First-principles data

When Zn2GaNO2 (space group No. 36) is calculated with r²SCAN+rVV10, the E_form is -1.3 eV/atom. When SrCaCu2 (space group No. 225) is calculated with r2SCAN, the E_form is 0.1 eV/atom. When TaNi2Al3 (space group No. 123) is calculated with GAM, the E_form is -0.5 eV/atom. When NaScRuH6 (space group No. 216) is calculated with PET-OMAD-S (machine-learned potential), the E_form is -0.5 eV/atom. We ran mBEEF on LiCu3 (space group No. 221) and found that its E_form is -0.1 eV/atom. We ran r2SCAN on V3Mo3Al2C4 (space group No. 156) and found that its E_form is -0.3 eV/atom. When TiNb2WP4 (space group Pmm2) is calculated with HSE06, the E_form is -1.0 eV/atom. We ran r2SCAN on Hf2Zr4BC3 (space group No. 5) and found that its E_form is -0.8 eV/atom.